Q: What does r²SCAN give for Rb₇Te₄Tl (space group R3̄m)?
A: The density is 3.57 g/cm³, the decomposition energy (negative if stable) is 25 meV/atom and the atomization energy per atom is 2.45 eV per atom.

Task: estimate the r²SCAN+rVV10 result for AlOsNCl6 (space group Pc).
Answer: density 3.02 g/cm³, decomposition energy (negative if stable) 170 meV/atom and atomization energy per atom 3.69 eV per atom

Task: estimate the r²SCAN result for CrIr₅Mn₅PdRh (space group P4/mmm).
Answer: density 13.87 g/cm³, decomposition energy (negative if stable) 17 meV/atom, atomization energy per atom 5.39 eV per atom and density of states at the Fermi level 0.61 per eV per atom

Q: What does r²SCAN+rVV10 give for PrAg3Se3 (space group P-31m)?
A: The density is 6.86 g/cm³ and the decomposition energy (negative if stable) is 40 meV/atom.

Task: estimate the r²SCAN+rVV10 result for BC35N2 (space group Cm).
Answer: density 2.28 g/cm³, decomposition energy (negative if stable) 37 meV/atom, atomization energy per atom 7.56 eV per atom and density of states at the Fermi level 0.02 per eV per atom

Q: What does r²SCAN give for As₃Sc₄Se (space group P6̄m2)?
A: The density is 4.84 g/cm³, the decomposition energy (negative if stable) is 38 meV/atom, the atomization energy per atom is 5.07 eV per atom and the density of states at the Fermi level is 0.37 per eV per atom.

Task: estimate the r²SCAN result for ZrPdHg (space group Pnma).
Answer: density 11.67 g/cm³, decomposition energy (negative if stable) 28 meV/atom, atomization energy per atom 3.90 eV per atom and density of states at the Fermi level 0.43 per eV per atom

Q: What does r²SCAN+rVV10 give for CaNPb (space group P4/nmm)?
A: The density is 6.90 g/cm³, the atomization energy per atom is 3.98 eV per atom and the density of states at the Fermi level is 0.289 per eV per atom.

Task: estimate the r²SCAN+rVV10 result for Ge₂Rb₂Se₅ (space group P4̄3m).
Answer: density 3.49 g/cm³ and atomization energy per atom 3.35 eV per atom
When Ge2Rb2Se5 (phase not stated) is measured, the density is 4.04 g/cm³ (calculated from X-ray cell).

Task: estimate the r²SCAN+rVV10 result for CdGe₁₁Se₁₂ (space group Pmc2₁).
Answer: density 5.38 g/cm³, decomposition energy (negative if stable) 31 meV/atom and atomization energy per atom 3.52 eV per atom

Q: What does r²SCAN+rVV10 give for AlC₄₀Si₃₈Ta (space group Pmm2)?
A: The density is 3.49 g/cm³, the decomposition energy (negative if stable) is 38 meV/atom and the atomization energy per atom is 6.59 eV per atom.

Task: estimate the r²SCAN result for SrY2Sc2HfO6(O2)3 (space group Cm).
Answer: density 5.44 g/cm³ and atomization energy per atom 6.28 eV per atom